Simulation summary

PBE gives orthorhombic Ca₁₂Bi₂PSb₃O₃ (Fmm2) (remark: doubtful: it includes the strain energy of another functional's geometry) an alloy formation enthalpy from the I4mm parent compounds Ca₄BiSbO and Ca₄PSbO of 6.668 meV per atom.